* w-indium(III) nitride, O(i): DFT-r2SCAN dNN(O–N) at q = +2 1.29 angstrom, dNN(O–N) at q = +1 1.35 angstrom